| formula | symmetry | method | result |
|---|---|---|---|
| Y3Fe2Al3O12 garnet | - | r²SCAN+U | per-atom electron population of the occupied Y(4d) states 1.1; occupied Y 4d band center relative to the valence band maximum -2.91 eV; per-atom electron population of the occupied Fe(3d) states 5.6; occupied Fe 3d band center relative to the valence band maximum -5.47 eV; per-atom electron population of the occupied Al(3p) states 0.7; occupied Al 3p band center relative to the valence band maximum -3.38 eV |
| Ba2In2O5 | Ima2 | DFT (r2SCAN) | per-atom electron population of the occupied O(2p) states 5.1; occupied O 2p band center relative to the valence band maximum -1.83 eV |
| Ag4SbTe4 | C2/m | r²SCAN+rVV10 | per-atom electron population of the occupied Ag(4d) states 9.9; centre of gravity of the occupied Ag 4d states with respect to the Fermi energy -4.16 eV; per-atom electron population of the occupied Sb(5s) states 1.9; centre of gravity of the occupied Sb 5s states with respect to the Fermi energy -8.91 eV; per-atom electron population of the occupied Sb(5p) states 2.7; per-atom electron population of the occupied Te(5s) states 1.9 |
| Sr2MgAu3Zn4 | P-4m2 | DFT (r2SCAN) | per-atom electron population of the occupied Au(5d) states 9.8; centre of gravity of the occupied Au 5d states with respect to the Fermi energy -4.88 eV; per-atom electron population of the occupied Zn(3d) states 10; centre of gravity of the occupied Zn 3d states with respect to the Fermi energy -7.53 eV |